With r²SCAN, we obtain for TiMo2Si3Ge3 (C2) (+1.2% uniaxial strain along [010]) a DOS near E_F (about ±0.2 eV) of 0.341 states/eV per atom, a total energy per atom referenced to zero strain of 1.892 meV per atom and a uniaxial tensile stress (negative in compression) of 3.482 GPa.
With PET-OMat-S (machine-learned potential), we obtain for AgRu₃Ti₈ (P4/mmm) a frequency of the lowest Γ-point optical mode (negative values denote imaginary frequencies) of 52.22 cm^-1.